We ran r²SCAN on a Ga atom (neighbours O at 1.79, 1.85 and 1.88 Å; H at 1.58 Å; nearest metal Zn at 2.93 Å; 1.58 Å from the defect) at an O vacancy holding one H (charge -1; as H on metal; the missing O was bonded to 2 In and 2 Ga; nearest metals Ga at 2.1 Å, In at 2.4 Å, Ga at 2.4 Å, In at 2.8 Å and In at 3.2 Å) in amorphous InGaZnO4 cooled from the melt at 270 K/ps (remark: not checked against measurements; a learned potential made the glass; it may ionize in a larger cell; metals trap two of the electrons, and in HSE06 such forms are almost never as stable as charge +1; includes a lasting rearrangement of the glass; without the cell's charged background, about 0.2 eV higher per unit of positive charge; with the core hole its sign may differ) and found that its initial-state gallium 1s core-electron binding energy minus its mean value in the film without defects is -0.68 eV and its initial-state Ga 1s core-level binding energy shift relative to the same atom in the defect-free structure is -0.48 eV.